Simulation summary

| crystal | case | functional | remark | result |
|---|---|---|---|---|
| amorphous Al2O3 with 7.2 OH per nm² | reaction MoOF4 → MoOF3* + F* at a full inhibitor layer of aniline (bound by aniline + OH* → C6H6N* + H2O; 4.5 per nm²), 1.11 nm² cell, gas at 10 Pa | transition-state theory on HSE06-D3(BJ)//r²SCAN+rVV10 | not checked against measurements; from a constrained structure, not a true saddle; in the adsorbed product the ligand only bridges to the surface; one patch of a glass that a learned potential made; the product can fall back, so it assumes a further step that takes 1 s; the slab has a lower form; the top may be a constrained point on the way into the layer; with estimated vibrations | log10 of the site-normalised net rate (s⁻¹) at 250 °C, parallel reactions not considered -14.6; log10 of the site-normalised net rate (s⁻¹) at 400 °C, parallel reactions not considered -14.5; log10 of the site-normalised net rate (s⁻¹) at 550 °C, parallel reactions not considered -14.4 |
| clean W(110) | reaction HfCp(NMe2)3 → C11H22HfN3* + H* (by C-H scission; HfCp(NMe2)3 = (cyclopentadienyl)tris(dimethylamido)hafnium) at a full inhibitor layer of butanethiol (bound by BuSH → C4H9* + S* + ½ H2; 2.7 per nm²), less one molecule per cell,, surface cell area 1.48 nm², p = 10 Pa | transition-state theory on r²SCAN+rVV10 | not checked against measurements; an unconfirmed saddle; assumes that the H is carried off; with estimated vibrations | log10 of the site-normalised net rate (s⁻¹) at 150 °C, parallel reactions not considered 4.1; log10 of the site-normalised net rate (s⁻¹) at 250 °C, parallel reactions not considered 2.8; log10 of the site-normalised net rate (s⁻¹) at 350 °C, parallel reactions not considered 1.2 |
| bare Ru(0001) | reaction Hf(NMe2)4 → Hf(NMe2)3* + NMe2* (Hf(NMe2)4 = tetrakis(dimethylamido)hafnium), 1.01 nm² cell, gas at 10 Pa | transition-state theory on optB88-vdW//r²SCAN+rVV10 | r2SCAN+rVV10 missed its lab check on sticking probabilities; crowded by its periodic images; the product can fall back, so it assumes a further step that takes 1 s; with estimated vibrations | log10 of the site-normalised net rate (s⁻¹) at 150 °C, parallel reactions not considered 1.1; log10 of the site-normalised net rate (s⁻¹) at 250 °C, parallel reactions not considered 0.8; log10 of the site-normalised net rate (s⁻¹) at 350 °C, parallel reactions not considered 0.7; log10 of the site-normalised net rate (s⁻¹) at 450 °C, parallel reactions not considered 0.6 |
| methylated amorphous SiO2 (a model of SiOCH), with 2.8 Si-CH3 and 1.4 OH per nm² | reaction O-H* + Ru(tmm)(CO)3 → O-Ru(CO)3(tmm·H)* (Ru(tmm)(CO)3 = tricarbonyl(trimethylenemethane)ruthenium) at a full inhibitor layer of bis(dimethylamino)dimethylsilane (bound by SiMe2(NMe2)2 + H* → SiC4H12N* + C2H7N; 0.7 per nm²), 1.45 nm² cell, gas at 10 Pa | transition-state theory on HSE06-D3(BJ)//r²SCAN+rVV10 | not checked against measurements; one patch of a glass that a learned potential made; the product can fall back, so it assumes a further step that takes 1 s; the slab may have a lower form; with estimated vibrations | log10 of the site-normalised net rate (s⁻¹) at 150 °C, parallel reactions not considered -20.0; log10 of the site-normalised net rate (s⁻¹) at 250 °C, parallel reactions not considered -18.8; log10 of the site-normalised net rate (s⁻¹) at 350 °C, parallel reactions not considered -18.0 |
| non-crystalline Ta₂O₅ with 4.7 surface OH groups per square nanometer | reaction Ru(C6H6)(chd) → Ru(C6H6)* + chd (Ru(C6H6)(chd) = (benzene)(1,3-cyclohexadiene)ruthenium), surface cell area 1.27 nm², p = 10 Pa | transition-state theory on rev-vdW-DF2//r²SCAN+rVV10 | this method missed its lab check on sticking probabilities; a lower path may exist; one patch of a glass that a learned potential made; the saddle may be that of another motion; the slab has a lower form; with estimated vibrations | log10 of the site-normalised net rate (s⁻¹) at 150 °C, parallel reactions not considered -17.6; log10 of the site-normalised net rate (s⁻¹) at 250 °C, parallel reactions not considered -14.6; log10 of the site-normalised net rate (s⁻¹) at 350 °C, parallel reactions not considered -12.5; log10 of the site-normalised net rate (s⁻¹) at 450 °C, parallel reactions not considered -11.0 |
| non-crystalline TiO₂ with 4.1 surface OH groups per square nanometer | reaction MoCl5 → MoCl4* + Cl* at a full inhibitor layer of butylphosphonic acid (bound by BuPO3H2 + OH* → PC4H10O3* + H2O; 3.4 per nm²), less one molecule per cell,, surface cell area 1.46 nm², p = 10 Pa | transition-state theory on rev-vdW-DF2//r²SCAN+rVV10 | not checked against measurements; from a constrained structure, not a true saddle; one patch of a glass that a learned potential made; the product can fall back, so it assumes a further step that takes 1 s; the reference layer relaxed to a lower form; with estimated vibrations | log10 of the site-normalised net rate (s⁻¹) at 250 °C, parallel reactions not considered -9.3; log10 of the site-normalised net rate (s⁻¹) at 400 °C, parallel reactions not considered -10.4; log10 of the site-normalised net rate (s⁻¹) at 550 °C, parallel reactions not considered -11.0 |
| amorphous WO₃ slab with a surface OH density of 4.1 per nm², modeling the native oxide on tungsten | reaction MoCl5 → MoCl4* + Cl* at a full inhibitor layer of (dimethylamino)trimethylsilane (bound by SiMe3(NMe2) + H* → SiC3H9* + C2H7N; 2.7 per nm²), surface cell area 1.46 nm², p = 10 Pa | transition-state theory on HSE06-D3(BJ)//r²SCAN+rVV10 | not checked against measurements; a higher saddle may lie on the way; a surface atom is drawn up, over an unknown barrier; an unconfirmed saddle; one patch of a glass that a learned potential made; the product can fall back, so it assumes a further step that takes 1 s; with estimated vibrations | log10 of the site-normalised net rate (s⁻¹) at 250 °C, parallel reactions not considered -8.8; log10 of the site-normalised net rate (s⁻¹) at 400 °C, parallel reactions not considered -9.8; log10 of the site-normalised net rate (s⁻¹) at 550 °C, parallel reactions not considered -10.5 |
| hydroxylated ZrO₂(1̄11) in the monoclinic phase, with 4.5 bridging OH/nm² | reaction [C4H9S]* + HfCl4 → Cl* + [C4H9S]HfCl3 at a full inhibitor layer of butanethiol (bound by BuSH + OH* → C4H9S* + H2O; 3.0 per nm²), surface cell area 1.33 nm², p = 10 Pa | transition-state theory on HSE06-D3(BJ)//r²SCAN+rVV10 | not checked against measurements; no saddle was found; the adsorbed product is only the whole precursor, with a bridging ligand; the products lie above the transition state; with estimated vibrations | log10 of the site-normalised net rate (s⁻¹) at 150 °C, parallel reactions not considered -25.2; log10 of the site-normalised net rate (s⁻¹) at 250 °C, parallel reactions not considered -16.6; log10 of the site-normalised net rate (s⁻¹) at 350 °C, parallel reactions not considered -10.8 |
| a-Si₃N₄ slab terminated by NH₂ (4.3 nm⁻²) and NH (4.3 nm⁻²) | reaction N-[C2H6ClSi]* + HfCl4 → N-HfCl3* + [C2H6ClSi]Cl at a full inhibitor layer of dichlorodimethylsilane (bound by SiMe2Cl2 + H* → SiC2H6Cl* + HCl; 2.6 per nm²), less one molecule per cell,, surface cell area 1.16 nm², p = 10 Pa | transition-state theory on optB88-vdW//r²SCAN+rVV10 | not checked against measurements; an unconfirmed saddle; its edge-sharing tetrahedra may be unusually reactive; one patch of a glass that a learned potential made; the slab has a lower form; with estimated vibrations | log10 of the site-normalised net rate (s⁻¹) at 150 °C, parallel reactions not considered -28.3; log10 of the site-normalised net rate (s⁻¹) at 250 °C, parallel reactions not considered -20.4; log10 of the site-normalised net rate (s⁻¹) at 350 °C, parallel reactions not considered -16.5 |
| bare TiN(100) surface | reaction RuCp2 → C10H9Ru* + H* (by C-H scission, on the surface's metal atoms; RuCp2 = bis(cyclopentadienyl)ruthenium) at a full inhibitor layer of pyridine (bound by pyridine → C5H4N* + ½ H2; 4.5 per nm²), less one molecule per cell,, surface cell area 1.78 nm², p = 10 Pa | transition-state theory on r²SCAN+rVV10 | not checked against measurements; a higher saddle may lie on the way; assumes that the H is carried off; from a constrained structure, not a true saddle; other bonds change too; the inhibitors move aside, over an unknown barrier; with estimated vibrations | log10 of the site-normalised net rate (s⁻¹) at 150 °C, parallel reactions not considered -31.0; log10 of the site-normalised net rate (s⁻¹) at 250 °C, parallel reactions not considered -25.0; log10 of the site-normalised net rate (s⁻¹) at 350 °C, parallel reactions not considered -20.9 |
| bare Cu(111) | reaction [C2H5O]* + MoCl5 → Cl* + [C2H5O]MoCl4* at a full inhibitor layer of ethanol (bound by EtOH → C2H5O* + ½ H2; 4.7 per nm²), 1.48 nm² cell, gas at 10 Pa | transition-state theory on r²SCAN+rVV10 | not checked against measurements; no saddle was found; the product can fall back, so it assumes a further step that takes 1 s; the products lie above the transition state; with estimated vibrations | log10 of the site-normalised net rate (s⁻¹) at 250 °C, parallel reactions not considered -1.1; log10 of the site-normalised net rate (s⁻¹) at 400 °C, parallel reactions not considered -0.8; log10 of the site-normalised net rate (s⁻¹) at 550 °C, parallel reactions not considered -0.6 |
| amorphous HfO₂ with a surface F density of 6.7 nm⁻² | reaction aniline → NHPh* + H* (by N-H scission), surface cell area 1.19 nm², p = 10 Pa | transition-state theory on optB88-vdW//r²SCAN+rVV10 | r2SCAN+rVV10 missed its lab check on sticking probabilities; includes a rearrangement of the surface; one patch of a glass that a learned potential made; the product can fall back, so it assumes a further step that takes 1 s; the slab has a lower form; with estimated vibrations | log10 of the site-normalised net rate (s⁻¹) at 150 °C, parallel reactions not considered -13.7; log10 of the site-normalised net rate (s⁻¹) at 250 °C, parallel reactions not considered -11.5; log10 of the site-normalised net rate (s⁻¹) at 350 °C, parallel reactions not considered -11.6; log10 of the site-normalised net rate (s⁻¹) at 450 °C, parallel reactions not considered -11.9 |
| bare Mo(110) | reaction [C2H5O]* + Mo(CO)6 → [C2H5O]Mo(CO)5* + CO at a full inhibitor layer of ethanol (bound by EtOH → C2H5O* + ½ H2; 5.9 per nm²), 1.54 nm² cell, gas at 10 Pa | transition-state theory on r²SCAN+rVV10 | not checked against measurements; from a constrained structure, not a true saddle; the separated products may be too high; the top may be a constrained point on the way into the layer; with estimated vibrations | log10 of the site-normalised net rate (s⁻¹) at 150 °C, parallel reactions not considered -18.5; log10 of the site-normalised net rate (s⁻¹) at 250 °C, parallel reactions not considered -15.6; log10 of the site-normalised net rate (s⁻¹) at 350 °C, parallel reactions not considered -13.6 |
| Co(0001), with a full layer of H in fcc hollows | reaction SiMe3(NMe2) → C5H14NSi* + H* (by C-H scission; SiMe3(NMe2) = (dimethylamino)trimethylsilane), 0.84 nm² cell, gas at 10 Pa | transition-state theory on optB88-vdW//r²SCAN+rVV10 | r2SCAN+rVV10 missed its lab check on sticking probabilities; another reaction may be faster; assumes that the H is carried off; its electronic state is in doubt | log10 of the site-normalised net rate (s⁻¹) at 150 °C, parallel reactions not considered -14.3; log10 of the site-normalised net rate (s⁻¹) at 250 °C, parallel reactions not considered -11.5; log10 of the site-normalised net rate (s⁻¹) at 350 °C, parallel reactions not considered -9.7; log10 of the site-normalised net rate (s⁻¹) at 450 °C, parallel reactions not considered -8.3 |
| AlN(0001) with 3/4 ML NH₂ and 1/4 ML NH₃ on the top-layer Al atoms | reaction N-H* + HfCl4 → N-HfCl3* + HCl, surface cell area 1.00 nm², p = 10 Pa | transition-state theory on HSE06-D3(BJ)//r²SCAN+rVV10 | r2SCAN+rVV10 missed its lab check on sticking probabilities; the polar slab has an unscreened field | log10 of the site-normalised net rate (s⁻¹) at 150 °C, parallel reactions not considered 2.7; log10 of the site-normalised net rate (s⁻¹) at 250 °C, parallel reactions not considered 4.0; log10 of the site-normalised net rate (s⁻¹) at 350 °C, parallel reactions not considered 4.1; log10 of the site-normalised net rate (s⁻¹) at 450 °C, parallel reactions not considered 4.0 |
| bare C54-TiSi2(001) | reaction MoCl5 → MoCl4* + Cl* at a full inhibitor layer of aniline (bound by aniline → C6H6N* + H*; 4.5 per nm²), 1.57 nm² cell, gas at 10 Pa | transition-state theory on rev-vdW-DF2//r²SCAN+rVV10 | not checked against measurements; from a constrained structure, not a true saddle; its electronic state is in doubt; other bonds change too; the adsorbed precursor is ionized, so this holds only at about one per cell; the inhibitors move aside, over an unknown barrier; the product can fall back, so it assumes a further step that takes 1 s; the slab has a lower form; the top may be a constrained point on the way into the layer; with estimated vibrations | log10 of the site-normalised net rate (s⁻¹) at 250 °C, parallel reactions not considered -18.4; log10 of the site-normalised net rate (s⁻¹) at 400 °C, parallel reactions not considered -14.4; log10 of the site-normalised net rate (s⁻¹) at 550 °C, parallel reactions not considered -13.0 |